First-principles data

r²SCAN+rVV10 run on La2ThC2 in P-3m1 finished: density = 7.22 g/cm³, energy above competing phases = -18 meV/atom, cohesive energy = 6.37 eV/atom, states at Fermi level = 0.55 per eV per atom
r²SCAN run on Cu2Gd in Imma, no. 74 finished: density = 8.78 g/cm³, cohesive energy = 4.14 eV/atom, states at Fermi level = 0.66 per eV per atom
r²SCAN run on Al3ThLa in Cmcm, no. 63 finished: density = 5.79 g/cm³, cohesive energy = 4.59 eV/atom
LDA run on CuTa2PS2 in P63mc finished: density = 9.39 g/cm³, states at Fermi level = 0.14 per eV per atom
PBE run on Cu2Ba in P6/mmm, no. 191 finished: density = 5.82 g/cm³, energy above competing phases = 21 meV/atom, cohesive energy = 3.01 eV/atom, states at Fermi level = 0.45 per eV per atom
r²SCAN run on Au9Mg in P2/m, no. 10 finished: density = 17.01 g/cm³, energy above competing phases = 45 meV/atom, cohesive energy = 3.38 eV/atom, states at Fermi level = 0.29 per eV per atom
r²SCAN run on Ba2LiNaH6 in Fm-3m, no. 225 finished: density = 3.71 g/cm³, energy above competing phases = 12 meV/atom, cohesive energy = 2.63 eV/atom
PBE run on antiperovskite InLu3N in Pm-3m, no. 221 finished: density = 10.56 g/cm³, energy above competing phases = -67 meV/atom, cohesive energy = 4.98 eV/atom, states at Fermi level = 0.39 per eV per atom
r²SCAN run on Tb5Al4C6H2 in R-3m, no. 166 finished: density = 6.96 g/cm³, energy above competing phases = 16 meV/atom, states at Fermi level = 0.12 per eV per atom
r²SCAN run on Rh5ScBa4 in Cmmm, no. 65 finished: density = 6.57 g/cm³, energy above competing phases = 131 meV/atom, cohesive energy = 4.20 eV/atom, states at Fermi level = 0.58 per eV per atom
r²SCAN+rVV10 run on Ir2RaGe2 in I4/mmm, no. 139 finished: density = 11.38 g/cm³, cohesive energy = 5.61 eV/atom, states at Fermi level = 0.23 per eV per atom
r²SCAN run on VCrO5 in C2, no. 5 finished: density = 3.42 g/cm³, cohesive energy = 5.34 eV/atom
r²SCAN+rVV10 run on HgAg2Br4 in Fd-3m, no. 227 finished: density = 6.18 g/cm³, energy above competing phases = 25 meV/atom, cohesive energy = 2.31 eV/atom
r²SCAN run on CaLuPd2 in P4/mmm finished: density = 8.49 g/cm³, energy above competing phases = -9 meV/atom, cohesive energy = 4.49 eV/atom, states at Fermi level = 0.51 per eV per atom
r²SCAN run on PtCaSi in I41md, no. 109 finished: density = 7.03 g/cm³, energy above competing phases = 20 meV/atom, cohesive energy = 5.19 eV/atom, states at Fermi level = 0.41 per eV per atom
r²SCAN+D4 run on ZnAg2Cl4 in Fddd, no. 70 finished: density = 4.18 g/cm³, energy above competing phases = 27 meV/atom